Calculated properties

Fe5Co2PdNi2 (space group P4/mmm), at 6 GPa
functional: PET-OMat-S (machine-learned potential)
volume per atom: 11.3 Å^3/atom

calcite-type CdCO₃, -2.4% isotropic strain within the (101̄0) plane
functional: PBE
lowest zone-center optical phonon frequency (negative if imaginary): 85.80 1/cm
average ε_∞: 3.337
orientationally averaged refractive index in the long-wavelength limit: 1.827
experiment: unstrained CdCO3 (calcite type, R-3c): refractive index 1.607 (at 589 nm, along c)

ordered Ge₁.₅Sn₁.₅N₄ (space group No. 166), -1% isotropic strain within the (112̄0) plane
functional: SevenNet-l3i5 (machine-learned potential)
strain energy per atom: 2.744 meV atom⁻¹
mean in-plane stress (negative in compression): -3.732 GPa

PtMnAs (space group No. 216), FM spin arrangement
functional: PBEsol
remark: doubtful
ΔE_f: -0.21 eV atom⁻¹

K2CdSe2O6 (space group R-3m), +1% biaxial strain in the (0001) plane, other dimensions held
functional: PBE
lowest zone-center optical phonon frequency (negative if imaginary): -41.24 1/cm
average ε_∞: 3.135
orientationally averaged refractive index in the long-wavelength limit: 1.771
birefringence (n_e − n_o): -0.222

ordered GaTe₀.₅Se₀.₅, sheet
functional: PET-MAD-S 1.6 (machine-learned potential)
lowest zone-center optical phonon frequency (negative if imaginary): 49.92 1/cm

CoHfF6 (space group Fm-3m)
functional: r2SCAN
remark: doubtful: the run may have ended in a false, metastable or unconverged electronic or spin state
density of states within about 0.2 eV of the Fermi energy: 0.976 states/eV per atom

ordered ScGa₀.₅Al₀.₅ (space group No. 65), +0.8% isotropic strain within the (100) plane
functional: PET-OMAD-S (machine-learned potential)
strain energy per atom: 1.009 meV atom⁻¹
mean in-plane stress (negative in compression): 1.059 GPa

CrTaN₂ (space group No. 156)
functional: SCAN
density of states within about 0.2 eV of the Fermi energy: 0.382 states/eV per atom
Fermi velocity averaged over the Fermi surface: 3.987 10⁵ m/s
spin polarisation of the electronic states near the Fermi level: 3.78 %
largest on-site spin moment: 2.141 μ_B

SnSi₅C₄Ge₂ (space group No. 156)
functional: PBEsol
computed band gap: 0.00 eV

CrHg₂O₄, sheet, in the unit cell of Hg₂MoO₄
functional: AM05
remark: doubtful
E_vac − E_VBM: 6.78 eV

NiTi₃Si₄ (space group No. 6)
functional: PBEsol
smallest first-neighbour distance of silicon: 2.275 Å
distance from Si to its farthest first-shell neighbor: 2.842 Å